Q: What does r2SCAN+rVV10 give for tetragonal SbSe<sub>4</sub>Sr<sub>3</sub> in I4/mmm?
A: The real dielectric function ε<sub>1</sub>(633 nm) is 2.0 and the imaginary part of the dielectric function at 633 nm is 0.25.

Task: estimate the r²SCAN result for monoclinic Bi<sub>3</sub>Li<sub>2</sub>S<sub>6</sub>Tl in C2/m.
Answer: splitting of the top two valence bands 0.62 eV